First-principles data

According to r²SCAN, hexagonal Al3Mg2B10 (P6/mmm) has an unscreened Drude plasma energy of 6.16 eV, a lowest bare plasma energy over all polarisations of 4.59 eV, a plasmonic FOM (−Re ε/Im ε) at 633 nm of 0.23, a solar-weighted absorptance of an optically thick sample of 38 %, a luminous transmittance T_lum for a 10 nm thin film of 48 % and a width of the photon-energy range with hyperbolic dispersion of 0.10 eV.
According to r²SCAN, cubic Au3Sr2Ba2 (I2_13) has an unscreened Drude plasma energy of 2.14 eV, an energy of the lowest-lying plasmon of 3.23 eV, a transparency window width above the plasmon energy of 0.00 eV, a plasmonic FOM (−Re ε/Im ε) at 633 nm of 1.3, a solar-weighted absorptance of an optically thick sample of 36 % and a luminous transmittance T_lum for a 10 nm thin film of 53 %.
According to r²SCAN, hexagonal AgMg3 (P6_3cm) has an unscreened Drude plasma energy of 5.90 eV, a lowest bare plasma energy over all polarisations of 5.36 eV, an energy of the lowest-lying plasmon of 9.83 eV, a plasmonic FOM (−Re ε/Im ε) at 633 nm of 0.96, a solar-weighted absorptance of an optically thick sample of 22 % and a luminous transmittance T_lum for a 10 nm thin film of 18 %.
At the r²SCAN level, tetragonal FeSi2 shows an unscreened Drude plasma energy of 2.76 eV, a lowest bare plasma energy over all polarisations of 2.59 eV, a solar-weighted absorptance of an optically thick sample of 57 %, a luminous transmittance T_lum for a 10 nm thin film of 26 % and an average interband dielectric loss factor ε″ over the 800–2500 nm band of 14.
According to r²SCAN, cubic BiInRh (F-43m) has an unscreened Drude plasma energy of 5.55 eV, an energy of the lowest-lying plasmon of 12.52 eV, a solar-weighted absorptance of an optically thick sample of 39 %, a luminous transmittance T_lum for a 10 nm thin film of 19 % and an average interband dielectric loss factor ε″ over the 800–2500 nm band of 23.
At the r²SCAN level, rhombohedral Ni8ZrY3 (R3m) shows an unscreened Drude plasma energy of 2.79 eV, a lowest bare plasma energy over all polarisations of 2.51 eV, an energy of the lowest-lying plasmon of 11.04 eV, a plasmonic FOM (−Re ε/Im ε) at 633 nm of 0.50, a solar-weighted absorptance of an optically thick sample of 36 % and a luminous transmittance T_lum for a 10 nm thin film of 21 %.
At the r²SCAN level, Pd8AlGe2 (C2/m) shows an unscreened Drude plasma energy of 4.80 eV, a lowest bare plasma energy over all polarisations of 4.27 eV, a plasmonic FOM (−Re ε/Im ε) at 633 nm of 0.20, a solar-weighted absorptance of an optically thick sample of 38 %, a luminous transmittance T_lum for a 10 nm thin film of 27 % and a width of the photon-energy range with hyperbolic dispersion of 0.00 eV.
At the r²SCAN level, Ca2Mg3Ga2 (C2/m) shows an unscreened Drude plasma energy of 4.39 eV, a lowest bare plasma energy over all polarisations of 2.73 eV, an energy of the lowest-lying plasmon of 11.57 eV, a plasmonic FOM (−Re ε/Im ε) at 633 nm of 0.79, a solar-weighted absorptance of an optically thick sample of 31 % and a luminous transmittance T_lum for a 10 nm thin film of 29 %.
According to r²SCAN, orthorhombic Zn5La2Si (Cmcm) has an unscreened Drude plasma energy of 2.82 eV, a lowest bare plasma energy over all polarisations of 2.28 eV, an energy of the lowest-lying plasmon of 13.10 eV, a plasmonic FOM (−Re ε/Im ε) at 633 nm of 0.01, a solar-weighted absorptance of an optically thick sample of 43 % and a luminous transmittance T_lum for a 10 nm thin film of 21 %.
At the r²SCAN level, orthorhombic Rh4La2Ge3 (Cmce) shows an unscreened Drude plasma energy of 2.55 eV, a lowest bare plasma energy over all polarisations of 2.11 eV, an energy of the lowest-lying plasmon of 14.25 eV, a solar-weighted absorptance of an optically thick sample of 45 %, a luminous transmittance T_lum for a 10 nm thin film of 22 % and a width of the photon-energy range with hyperbolic dispersion of 0.00 eV.
At the r²SCAN level, tetragonal Ru2GdSi2 (I4/mmm) shows an unscreened Drude plasma energy of 4.68 eV, a lowest bare plasma energy over all polarisations of 4.12 eV, an energy of the lowest-lying plasmon of 18.07 eV, a solar-weighted absorptance of an optically thick sample of 49 %, a luminous transmittance T_lum for a 10 nm thin film of 28 % and a width of the photon-energy range with hyperbolic dispersion of 0.00 eV.
According to r²SCAN, tetragonal Al4Au2YSi (P4/nmm) has an unscreened Drude plasma energy of 4.30 eV, a lowest bare plasma energy over all polarisations of 3.85 eV, an energy of the lowest-lying plasmon of 15.12 eV, a solar-weighted absorptance of an optically thick sample of 44 %, a luminous transmittance T_lum for a 10 nm thin film of 21 % and a width of the photon-energy range with hyperbolic dispersion of 0.00 eV.